Calculated properties

Q: What does RPBE//rev-vdW-DF2 give for the elementary step CH₃CH₂CH₂* → CH₃CHCH₂* + H* at the Al/Ni-terminated (110) surface of NiAl (remark: not checked against measurements)?
A: The reaction energy relative to isolated adsorbed species, without coadsorbate interactions is 0.22 eV.

Q: What does HSE06 give for N on O's site in amorphous In-Zn oxide (In:Zn = 1:3) (at an O site originally bonded to Zn at 1.98 Å, Zn at 2.03 Å, Zn at 2.04 Å, In at 2.06 Å) (remark: a learned potential made the glass; not checked against measurements, and a related check on crystals missed; one site in one model)?
A: The O vacancy filling energy relative to ½N₂ (q = 0 empty, q = -1 filled, E_F at the CBM, negative if exothermic) is 1.17 eV and the O vacancy filling energy relative to ½N₂ (q = +2 empty, q = -1 filled, E_F at the CBM, negative if exothermic) is 1.81 eV.

Task: estimate the r2SCAN with semicore states result for a-In–Ga–Zn–O with cation ratio In:Ga:Zn = 4:1:1 (without defects) (remark: such values missed their lab check, which had only other elements; a learned potential made the glass).
Answer: site-averaged absolute QCC (C_Q) of In-115, mean across 4 quenched structures 215 MHz, mean ¹¹⁵In NQCC magnitude (C_Q, lowest of 4 quenched configurations) 211 MHz, ¹¹⁵In NMR quadrupolar coupling C_Q (mean absolute value, maximum over 4 melt-quench models) 225 MHz and scatter (1σ) of the mean size of the quadrupole coupling C_Q of ¹¹⁵In (over 4 quenched samples) 6 MHz

Q: What does HSE06 on r2SCAN geometries give for an O atom (bonded to 4 In; 2.68 Å from the defect) at interstitial H (charge -1; as H on metal; nearest metals Ga at 1.6 Å, In at 1.8 Å, Ga at 3.3 Å, In at 3.3 Å and In at 3.5 Å) in amorphous In-Ga oxide (In:Ga = 1:1) (remark: such values missed their lab check; a learned potential made the glass; usually not the lowest form at this charge; includes a lasting rearrangement of the glass)?
A: The ¹⁷O quadrupolar coupling constant C_Q is -2.25 MHz.

Q: What does LAK on r2SCAN geometries give for an O atom (bonded to 2 In and 2 Zn; 2.37 Å from the defect) at interstitial H (charge -1; as a hydroxyl; nearest metals Zn at 2.4 Å, Zn at 2.5 Å, Zn at 2.6 Å, In at 2.8 Å and Zn at 3.1 Å) in a-In–Ga–Zn–O with cation ratio In:Ga:Zn = 1:1:2 (remark: such values missed their lab check; a learned potential made the glass; it may ionize in a larger cell; metals trap two of the electrons, and in HSE06 such forms are almost never as stable as charge +1)?
A: The ¹⁷O quadrupolar coupling constant C_Q is 0.53 MHz.

Task: estimate the rev-vdW-DF2 result for an adlayer of acac on Ru(0001) (1.59 nm² cell, acac: acetylacetonate) (remark: a forced packing, past saturation).
Answer: work function at an adsorbate density of 5.0 nm⁻² 4.15 eV and adsorbate Bader charge, averaged over the adlayer, at 5.0 adsorbates/nm² -0.57 e

Task: estimate the r2SCAN on r2SCAN+rVV10 geometries result for the reaction Si-CH3 + H2O → Si-OH + CH4 of one molecule with one Si-CH3 bond in OSG (SiCOH) with two methyl groups per three Si atoms (modeled as Si₂₇C₁₈O₄₅H₅₄) (for one 1.83 Å Si–C bond selected for low transition-state energy, attacked Si coordinated by 3 O and 1 C, leaving C by 3 H and 1 Si, at 111°, 111° and 111° to the breaking bond) (remark: barely checked against measurements; the glass is a bond-switching model; probably about 0.2 eV too low, to judge by coupled cluster on molecules).
Answer: transition state energy E_TS (referenced to the free gas and pristine glass) 1.71 eV and activation barrier ΔE‡ referenced to the molecule's most stable precursor state at the bond 1.93 eV

Q: What does PBEsol give for rutile-structured TiO₂ with 1 calcium substituted for titanium and 1 missing oxygen atom per 8 formula units (lowest in energy of the arrangements tried, relaxed to σ_ij = 0, Cm space group, indexed on the ideal rutile cell with a ≤ b) (remark: not checked against measurements)?
A: The unit cell parameter a is 4.806 Å, the cell length b is 4.806 Å, the c is 3.001 Å, the V per formula unit is 34.38 Å³ and the maximum deviation of the cell angles from 90° is 7.2 °.

Task: estimate the PBEsol result for rutile-type TiO₂ (50% of the full epitaxial strain for an IrO₂ substrate applied to a (111) film, C2/m symmetry, ideal rutile axes ordered a ≤ b) (remark: the same calculation in PBEsol on the r2SCAN+rVV10 structure missed its lab check).
Answer: electronic dielectric constant along a 7.21, b-axis optical permittivity 7.21 and cc component of the high-frequency dielectric tensor ε_∞ 8.65

Task: estimate the harmonic transition-state theory on rev-vdW-DF2 result for the reaction CH3C(CH3)NC* → CH3C(CH2)NC* + H* on Ni/Si-terminated NiSi(111) (remark: this method missed its lab check on barriers; the surface itself rearranges).
Answer: log10 of the backward rate constant in site⁻¹ s⁻¹ at 300 °C and unit coverages -1.2

Q: What does HISS give for an O vacancy near the interface of monoclinic HfO2(001) on amorphous SiO2 (6.2 Å into the amorphous SiO2 from interface 2, at a site bonded to 2 Si) (remark: one site in one model; includes a wider rearrangement of the stack; not converged with the cell's size; the same calculation in HSE06 missed its lab check)?
A: The defect effective U parameter centered on charge state +1 is -1.07 eV.

Task: estimate the PBEsol on HSE06 geometries result for C(N)–C(N) in sinoite (Si₂N₂O) (charge +1, spin 1/2, about C1 symmetry, nucleus: Si with 1 O at 1.59 Å, 1 N at 1.70 Å and 2 C at 1.82 to 1.84 Å, 1.82 Å from the atom with the most spin) (remark: this charge is never the stable one; the isotropic part lacks core polarization).
Answer: ²⁹Si Fermi contact term 9.57 MHz and b(²⁹Si) (A∥ = a + 2b) -1.43 MHz

Q: What does ωB97M-V//ωB97X-D3(BJ) give for the gas-phase dissociative ionization e⁻ + ZnEt2(py) → ZnEt(py)⁺ + C2H5 + 2 e⁻ (py: pyridine) (remark: not checked against measurements)?
A: The thermochemical threshold at 0 K is 7.42 eV.

Task: estimate the HSE06 on r2SCAN geometries result for a Ga atom (bonded to 4 O at 1.81 to 1.90 Å) (the higher in coupling of 2 such) in a-In–Ga–Zn–O with cation ratio In:Ga:Zn = 1:3:2 (no defects, quench #7) (remark: such values missed their lab check; a learned potential made the glass).
Answer: ⁷¹Ga quadrupole coupling C_Q (eQV_zz/h) 20.4 MHz

Q: What does r2SCAN give for amorphous In₂O₃ (without defects) (remark: such values missed their lab check, which had only other elements; a learned potential made the glass)?
A: The site-averaged absolute QCC (C_Q) of In-115, mean across 4 quenched structures is 196 MHz, the mean ¹¹⁵In NQCC magnitude (C_Q, lowest of 4 quenched configurations) is 190 MHz, the ¹¹⁵In NMR quadrupolar coupling C_Q (mean absolute value, maximum over 4 melt-quench models) is 199 MHz and the scatter (1σ) of the mean size of the quadrupole coupling C_Q of ¹¹⁵In (over 4 quenched samples) is 4 MHz.

Q: What does ωB97M-V//ωB97X-D3(BJ) give for the gas-phase dissociation Ru(allyl)(cod)⁻ → Ru(allyl)⁻ + cod (cod: 1,5-cyclooctadiene) (remark: not checked against measurements; a ground state's spin is unsure; spin-contaminated; lacks the spin-orbit correction)?
A: The dissociation energy at 0 K is 3.79 eV.

Q: What does DD-r2SCAN give for the Mo(Hf) defect in monoclinic HfO₂ (net spin moment: 1 μB for charge +1, 2 μB for charge 0) (remark: the host also self-traps holes; such barriers missed their lab check, and real ones can be far lower)?
A: The Marcus barrier for valence-band hole capture by the 0 charge state is 0.79 eV.

Task: estimate the LAK on r2SCAN geometries result for an O atom (bonded to 2 In, 1 Ga and 1 Zn; 3.59 Å from the defect) at an O vacancy holding one H (charge +1; as H on metal; the missing O was bonded to 2 In, 1 Ga and 1 Zn; nearest metals In at 2.0 Å, In at 2.2 Å, Zn at 2.5 Å, Ga at 2.8 Å and Zn at 3.6 Å) in a-In–Ga–Zn–O with cation ratio In:Ga:Zn = 5:1:3 (remark: such values missed their lab check; a learned potential made the glass; the structure isn't a minimum in HSE06).
Answer: ¹⁷O quadrupolar coupling constant C_Q 2.28 MHz

Q: What does transition-state theory on r2SCAN+rVV10 give for a homoepitaxial Ag adatom on Ag(100) (remark: this method missed its lab check on barriers; the prefactor is assumed, and may be tenfold off)?
A: The Γ_ex per path for adatom exchange with a surface atom at 25 °C is 3.4 s⁻¹, the Γ_ex per path for adatom exchange with a surface atom at 100 °C is 840 s⁻¹, the Γ_ex per path for adatom exchange with a surface atom at 250 °C is 440000 s⁻¹ and the Γ_ex per path for adatom exchange with a surface atom at 400 °C is 1.4e+07 s⁻¹.

Q: What does optB88-vdW//rev-vdW-DF2 give for NHNH* on W(110) (remark: the same calculation in rev-vdW-DF2 missed its lab check on binding energies)?
A: The G_ads (harmonic), 10 Pa, 200 °C is -2.48 eV, the G_ads (harmonic), 10 Pa, 300 °C is -2.22 eV and the G_ads (harmonic), 10 Pa, 400 °C is -1.96 eV.

Q: What does ωB97M-V//r2SCAN+rVV10 give for the ligand transfer F* + Ga(NMe2)3 → NMe2* + GaF(NMe2)2, which hands NMe2 to a top Zr atom (originally bonded to 5 F and 3 O) on fluorine-terminated m-ZrO₂(-111) with a F surface density of 18.0 nm⁻² (in-plane supercell area: 1.33 nm2) (remark: not checked against measurements; the starting site has a lower form; the surface is metastable, as it has a lower form)?
A: The overall reaction energy for the lowest-energy surface structure found, separated reactants to separated products is 0.29 eV.

Q: What does optB86b-vdW give for a Bi₂Se₃ monolayer on a polar single-layer α-In₂Se₃ substrate (1×1 overlayer on a 1×1 polar substrate strained to fit, tetrahedral side up, substrate P↑ (toward Bi₂Se₃)) (remark: not checked against measurements)?
A: The Bi₂Se₃ CBM referenced to the vacuum level on the polar-layer side is -6.295 eV.

Task: estimate the r2SCAN result for Mg substituted at the Ti position in non-crystalline Ti₄₂Si₈N₅₀ (mean value over the sites sampled) (remark: not checked against measurements; a learned potential made the glass).
Answer: substitution energy relative to bulk Mg and bulk Ti 1.11 eV

Q: What does r2SCAN on r2SCAN+rVV10 geometries give for a surface O atom (bonded to H and Si, and to Al of the adsorbate; donating an H bond to O; 0.1 Å below the adsorbate-free surface's top heavy atom) beside intact adsorbed AlMe2Cl on a-SiO₂ with OH coverage of 4.1 nm⁻² (0.69 nm⁻² coverage) (remark: one small patch, and a learned potential made the glass; the surface is metastable, as it has a lower form)?
A: The ground-state QTAIM charge of O is -1.58 e and the Bader charge of O with the core hole (hole charge included) is -0.93 e.

Q: What does CCSD(T)//PBE0-D3(BJ) give for the gas-phase reaction AlH(CH3)F → Al(CH2)F + H2 (remark: not checked against measurements)?
A: The 298 K enthalpy of reaction is 295.6 kJ/mol.

Q: What does r2SCAN+rVV10 give for the polar Pca2₁ phase of Hf₀.₅Zr₀.₅O₂ with 3.12 cat.% In and 3.12 cat.% Ta (fully relaxed, single Hf₁₅Zr₁₅InTaO₆₄ SQS) (remark: not checked against measurements)?
A: The a lattice parameter is 5.250 Å, the b-axis length is 5.037 Å and the lattice parameter c is 5.063 Å.

Task: estimate the HSE06 on r2SCAN geometries result for an In atom (neighbours O at 2.06, 2.07, 2.13, 2.20 and 2.40 Å; nearest metal Ga at 3.14 Å; 5.38 Å from the defect) at an O vacancy holding one H (charge 0; as H on metal; the missing O was bonded to 1 In, 1 Ga and 2 Zn; nearest metals Ga at 1.9 Å, Zn at 2.0 Å, In at 2.2 Å, Zn at 2.7 Å and Ga at 3.5 Å) in low-density a-InGaZnO₄ model with ρ = 5.53 g·cm⁻³ (remark: not checked against measurements; a learned potential made the glass; it may ionize in a larger cell; this method's Ga and In couplings were 30 to 70% too small in two measured radicals; the isotropic part lacks core polarization; this form is never the stable one in HSE06).
Answer: Fermi contact term for ¹¹⁵In 158 MHz, ¹¹⁵In A-tensor principal value (smallest by absolute value) 156 MHz, middle eigenvalue of the In-115 hyperfine matrix (ordered by magnitude) 156 MHz and largest-magnitude eigenvalue of the In-115 hyperfine matrix 162 MHz

Task: estimate the r2SCAN result for an ordered substitutional alloy with Al occupying 1/8 of the Ga sites in GaAs [F-43m] (charge-neutral Ga₇AlAs₈ cell with F-43m symmetry, under [111] uniaxial tensile stress, remaining stresses zero) (remark: on a k-mesh that may miss the band edges).
Answer: calculated E_g at a tensile strain of 12.5% (highest filled to lowest empty state, 0 if the impurity supplies carriers) 0.00 eV, calculated E_g at a tensile strain of 15% (highest filled to lowest empty state, 0 if the impurity supplies carriers) 0.00 eV and calculated E_g at a tensile strain of 17.5% (highest filled to lowest empty state, 0 if the impurity supplies carriers) 0.00 eV

Task: estimate the r2SCAN result for α-Ti (remark: not checked against measurements; the lattice has imaginary phonons at 295 K in one or more functionals).
Answer: relative Fermi surface area of closed hole-like pockets 43 % and contribution of closed electron sheets to the total Fermi surface area 57 %

Task: estimate the rev-vdW-DF2//r2SCAN+rVV10 result for a neutral As atom on Si's site in clean Si(001)-(2×1) with a top layer of As (2.36 nm² simulation cell) (remark: r2SCAN+rVV10 missed its lab check).
Answer: ΔE_seg (L9 → L2), <0 favourable 0.05 eV, segregation energy from layer 9 to layer 3 (between dimer rows), negative if favorable 0.10 eV, third-layer segregation energy under a dimer row, referenced to the ninth layer, negative if favourable 0.00 eV, ΔE(9→4) between dimer rows, negative when favorable 0.06 eV, layer-9-to-layer-4 segregation energy, beneath-dimer-row position, negative values favour segregation 0.03 eV and E(layer 6) − E(layer 9) 0.01 eV

Q: What does HSE06 give for an O vacancy capturing one H in amorphous In-Zn-O (In:Zn = 1:1) (site-averaged (3 sites) with 3 In + 1 Zn in the surrounding shell) (remark: a learned potential made the glass; not checked against measurements)?
A: The insertion energy per H into the vacancy from H₂ gas, empty charge state +2, filled charge state +1, E_F = CBM (negative means favourable) is -0.13 eV.

Q: What does PBE0-D3(BJ)/SMD//B3LYP-D4 give for Si-Si bond oxidation by Cl₂ in water (silicon cluster model Si(SiH₃)F₂-SiH₃) (multistep oxidation in 1 M etchant with 3 extra explicit solvent waters) (remark: this method missed its lab check; the change with temperature is unreliable)?
A: The log₁₀(k_TST/s⁻¹) per bond (80 °C, [etchant] = 1 M) is 1.6.